formula, space group, case, functional, remark, result
monoclinic Zn26Cd, C2/m, -, HSEsol, -, density of electronic states g(E) within roughly 0.4 eV on either side of the Fermi level 0.173 states/eV per atom
Mg3CdO4, Pmn21, "Na substituting for Mg (site 2 of 2), 1 in 12", B1WC, "doubtful: the k-mesh, or the interpolation on it, may be too coarse", calculated max. energy gap near E_F 2.785 eV; calculated energy of the lowest unoccupied state relative to the highest occupied state 0.000 eV
monoclinic NaZr2VF11, C2/m, "S(F) center (site 4 of 5), 1 in 22", DFT (r2SCAN), -, cell length a 9.254 Å; length of lattice vector b 6.816 Å; unit-cell edge length c 7.530 Å; d_avg (doped site to nearest atom) 2.350 Å; change in cell volume per atom -2.756 %
Ru3Ir, Imm2, -, PET-OMAD-S (machine-learned potential), -, atomic volume 13.5 Å³ per atom
tetragonal WRu3Si2, P4/mmm, -, EV93, -, density of electronic states g(E) within roughly 0.4 eV on either side of the Fermi level 0.408 states/eV per atom
trigonal CsMnBiCl6(11-20), P312, 6.8 Å film, AM05, -, magnetization M 0.56 Bohr magnetons per atom
orthorhombic Pd2B, Pnnm, "Ga(B) center, 1 in 8", PET-MAD-S 1.6 (machine-learned potential), -, ΔE_sub 0.42 eV
Hf3RuZn2, -, "(110) film, about 9 Å thick, with Co for the outermost Ru", hybrid DFT (HSE06), -, calculated band gap E_g 0.00 eV